bare Mo(110) surface, surface Mo atom (bonded to 10 Mo, and to N of the adsorbate; 0.2 Å above the adsorbate-free surface's top heavy atom; one of 3 alike) beside intact adsorbed Zr(NMe2)4, coverage 0.89 per nm²; r2SCAN ΔSCF on r2SCAN+rVV10 geometries (remark: its lab check passed, but had no case like this); Mo 3d5/2 core-electron binding energy (CEBE) from E<sub>F</sub> on a scale anchored to one measured line 227.82 eV; Mo 3d5/2 binding energy shift relative to the substrate peak -0.08 eV; Mo 3d5/2 CLS in the initial-state approximation, relative to the substrate peak 0.03 eV; final-state (screening) contribution to the Mo 3d5/2 binding energy shift from the substrate line -0.11 eV